hexagonal La2O2S, +1.5% biaxial strain in the (0001) plane, other dimensions held / RPBE / wavenumber of the lowest-lying optical phonon at the Brillouin zone centre (negative if imaginary): 97.62 1/cm